Simulation summary

When AgMg<sub>2</sub>AlTe<sub>4</sub> in I-42m is calculated with derived from HSE06, and from the study of doping limits (r2SCAN+rVV10, against HSE06's band edges), the width of the Fermi-level window between the doping limits is 0.98 eV.